r2SCAN gives MnRh5S [#123] a d ln M/d ln V of 0.66 and an inverse volume compressibility of 217 GPa.
r2SCAN predicts that SrAgSn2 [Cmcm] has a mean interband ε″ (800–2500 nm) of 18.
r2SCAN gives MgPdAuSn [F-43m] (remark: metallic, and in good metals electrons carry most of the heat) a Pugh ratio (K/G) of 4.75, a longitudinal speed of sound of 3.62 km s⁻¹, a transverse elastic wave velocity v_t of 1.47 km s⁻¹, a Debye sound velocity v_D of 1.66 km s⁻¹, a θ_Debye of 189 K and a lower limit of lattice thermal conductivity of 0.53 W/m-K.
r2SCAN predicts that SrRu2Al2B [#123] has a principal component of the electric field gradient at the strontium site of -6.61 ×10²¹ V/m², an electric field gradient asymmetry η at the strontium nucleus of 0.00, an unsigned quadrupole coupling constant (QCC) of Sr of 48.8 MHz, a highest zero-field quadrupole resonance frequency of the Sr nuclei of 8.13 MHz, a principal component of the electric field gradient at the ruthenium site of 7.79 ×10²¹ V/m² and an electric field gradient asymmetry η at the ruthenium nucleus of 0.60.